First-principles data

HSE06 hybrid DFT run on InGaZnO4 (P2/m), zinc divacancy, Ga and Zn ordered in rows, charge -1, spin 1/2, about C1 symmetry, nucleus: In with 6 O at 2.08 to 2.27 Å, 2.27 Å from the atom with the most spin (remark: the isotropic part lacks core polarization) finished: isotropic ¹¹⁵In hyperfine coupling a = -47.4 MHz, axial ¹¹⁵In hyperfine coupling b (A∥ = a + 2b) = 2.27 MHz
HSE06 hybrid DFT run on c-In2O3, complex of a vacant indium site and magnesium substituting for indium, charge -1, spin 1/2, on the In site with 6 O at a mean 2.18 Å and the In site with 6 O at a mean 2.19 Å, about C1 symmetry, nucleus: In with 6 O at 2.11 to 2.47 Å, 2.47 Å from the atom with the most spin (remark: the isotropic part lacks core polarization) finished: isotropic ¹¹⁵In hyperfine coupling a = -36.9 MHz, axial ¹¹⁵In hyperfine coupling b (A∥ = a + 2b) = -0.42 MHz